* ordered Zr0.5Ti0.5Co2 [F-43m, cubic]: r2SCAN orbital-resolved DOS at EF for Zr 4d (eV⁻¹ per Zr atom) 0.56, orbital-resolved DOS at EF for Ti 3d (eV⁻¹ per Ti atom) 0.74, orbital-resolved DOS at EF for Co 3d (eV⁻¹ per Co atom) 0.46
* CaPd7Bi2 intermetallic [I4/mmm, tetragonal]: r2SCAN orbital-resolved DOS at EF for Ca 3d (eV⁻¹ per Ca atom) 0.14, orbital-resolved DOS at EF for Pd 4d (eV⁻¹ per Pd atom) 0.12, orbital-resolved DOS at EF for Bi 6s (eV⁻¹ per Bi atom) 0.051, orbital-resolved DOS at EF for Bi 6p (eV⁻¹ per Bi atom) 0.31
* Zn4GaAl7 [P-3m1]: r2SCAN orbital-resolved DOS at EF for Zn 3d (eV⁻¹ per Zn atom) 0.014, orbital-resolved DOS at EF for Ga 4s (eV⁻¹ per Ga atom) 0.13, orbital-resolved DOS at EF for Ga 4p (eV⁻¹ per Ga atom) 0.25, orbital-resolved DOS at EF for Al 3p (eV⁻¹ per Al atom) 0.26
* Ta2FeB2 [Immm]: r2SCAN orbital-resolved DOS at EF for Ta 5d (eV⁻¹ per Ta atom) 0.39, orbital-resolved DOS at EF for Fe 3d (eV⁻¹ per Fe atom) 0.59, orbital-resolved DOS at EF for B 2p (eV⁻¹ per B atom) 0.11